Calculated properties

Compound & Case & Functional & Remark & Result \\
\hline
interstitial O near the interface of amorphous HfO2 on amorphous SiO2 & 5.3 Å into the amorphous HfO2 from interface 1, bonded to 2 O at charge +2, bonded to 3 Hf at charge -2, Fermi level at the VBM of amorphous HfO2, against O2 molecules & DFT-r2SCAN & one site in one model; the defect moves or rebonds away from this site; not converged with the cell's size; not checked against measurements & defect formation energy E_f for q = 0 0.89 eV \\
interstitial O near the interface of amorphous HfO2 on amorphous In2O3 & 0.0 Å into the amorphous HfO2 from interface 1, bonded to 1 Hf + 2 O at charge +2, bonded to 2 Hf + 1 In at charge -2, Fermi level at the VBM of amorphous In2O3, against O2 molecules & DFT-r2SCAN & one site in one model; not converged with the cell's size; not checked against measurements & defect formation energy E_f for q = +2 0.44 eV; defect formation energy E_f for q = -1 2.07 eV \\
interstitial Cl in amorphous In-Zn oxide (In:Zn = 2:1) & at a site where it rests at charge -1 as a chloride ion, with Cl bonded to Zn at 2.51 Å, In at 2.63 Å, In at 2.71 Å, Fermi level at the conduction band minimum, against ½Cl2 & HISS & a learned potential made the glass; not checked against measurements; one site in one model & E^f (q = -1) -0.95 eV \\
cyclo[CH(O)CHCH₂CH₂CHCH](ads) on Rh(100) & - & RPBE//rev-vdW-DF2 & the same calculation in rev-vdW-DF2 missed its lab check & formation energy (gas-phase references: H₂O, CH₄, H₂) 7.51 eV \\
interstitial H in amorphous In-Ga-Sn-Zn oxide (In:Ga:Sn:Zn = 2:1:1:2) & mean over sites, Fermi level at the conduction band minimum, against ½H2 & DD-PBE0 & a learned potential made the glass; not checked against measurements; some of its traps are shallow in r2SCAN, and may ionise in a larger cell & E^f (q = -1) 0.48 eV \\
CH₂CHCH₂/NiSi₂(111) (Si-terminated, Si precoverage 7.8 nm⁻²) & 1.15 nm² cell & optB88-vdW//rev-vdW-DF2 & the same calculation in rev-vdW-DF2 missed its lab check on clean surfaces; the surface itself rearranges & formation energy relative to CH₄(g) and H₂(g) 1.87 eV; change in adsorption energy relative to the clean surface (positive = weaker binding) -0.26 eV \\
atomic C adsorbed on Al-terminated γ-TiAl(110) precovered with 17.5 Al per nm² & 1.37 nm² cell & rev-vdW-DF2 & this method missed its lab check on clean surfaces & formation energy relative to CH₄(g) and H₂(g) 2.15 eV; change in adsorption energy relative to the clean surface (positive = weaker binding) 0.92 eV \\
SiCl₃/PtSi(011) (b < a < c setting, Si-terminated) with 5.1 Cl/nm² preadsorbed & 1.58 nm² cell & optB88-vdW//rev-vdW-DF2 & the same calculation in rev-vdW-DF2 missed its lab check on clean surfaces; the surface itself rearranges; the layer rearranges into a higher form than its reference, and a lower one may exist & formation energy (gas-phase references: HCl, SiH₄, H₂) -2.31 eV; change in adsorption energy relative to the clean surface (positive = weaker binding) 1.33 eV \\
cyclo[CCH2CH2CHCHCH2CH2CH] adsorbed on Al/Cu-terminated θ-CuAl2(101) & - & optB88-vdW//rev-vdW-DF2 & the same calculation in rev-vdW-DF2 missed its lab check & formation energy relative to CH₄(g) and H₂(g) 7.54 eV \\
interstitial O in amorphous InGaZnO4 of low density (5.53 g/cm³) & at a site where it rests at charge 0 as a peroxide ion, with O bonded to Zn at 2.00 Å, Ga at 2.05 Å, In at 2.38 Å, and O bonded to Zn at 1.97 Å, Zn at 2.11 Å, Fermi level at the conduction band minimum, against ½O2 & DFT-r2SCAN & a learned potential made the glass; not checked against measurements, and a related check on crystals missed; a single hole may be bound too weakly; one site in one model; includes a lasting rearrangement of the glass & E^f (q = -1) -0.46 eV \\
SiI2N(CH3)2 adsorbed on Si-terminated HfSi(210) (axes b < c < a) & - & optB88-vdW//rev-vdW-DF2 & the same calculation in rev-vdW-DF2 missed its lab check; some starts fell apart, so it may be short-lived & E_f vs. CH₄(g), NH₃(g), SiH₄(g), HI(g) and H₂(g) -2.61 eV \\
Ir(CF3C(O)CC(CF3)O) adsorbed on Ir(100) & - & optB88-vdW//rev-vdW-DF2 & the same calculation in rev-vdW-DF2 missed its lab check & ΔEf (vs. Ir(s), H₂O(g), CH₄(g), HF(g), H₂(g)) 8.80 eV \\
vacant Ge site near the boundary between HfO₂ and a Ge(001) substrate & 0.5 Å into the Ge from interface 1, the upper (001) face of Ge against HfO2, at a site bonded to 2 Ge + 2 O, Fermi level at the VBM of Ge, against Ge & DFT-HSE06 & one site in one model; includes a wider rearrangement of the stack; not converged with the cell's size; not checked against measurements & defect formation energy E_f for q = -2 1.93 eV; defect formation energy E_f for q = -3 2.78 eV; defect formation energy E_f for q = -4 3.81 eV \\
CHOH on Mo(110) with 1.7 preadsorbed (CH₃)₃CN per nm² & 1.75 nm² cell & rev-vdW-DF2 & this method missed its lab check on clean surfaces & formation energy (gas-phase references: CH₄, H₂O, H₂) 0.92 eV \\
V_O near the interfaces of a HfO₂/SiO₂ bilayer on Si(110) & 0.2 Å into the amorphous SiO2 from interface 1, the upper (110) face of Si against SiO2, at a site bonded to 2 Si, Fermi level at the VBM of Si, against O2 molecules & HISS & one site in one model; not converged with the cell's size; not checked against measurements & defect formation energy E_f for q = +2 6.73 eV; defect formation energy E_f for q = -2 9.68 eV \\
interstitial H near the interface of amorphous SiO2 on β-Ga2O3(-201) & 5.9 Å into the amorphous SiO2 from interface 2, bonded to 1 O at charge +1, bonded to 1 Si at charge -1, Fermi level at the VBM of β-Ga2O3, against H2 molecules & DFT-r2SCAN & one site in one model; its depth differs with its charge; not checked against measurements & defect formation energy E_f for q = +1 -1.89 eV \\